GGA-PBE gives ZrTiGeSi3 (100) (C2) (film thickness 8.7 Å) a workfunction of 4.06 eV.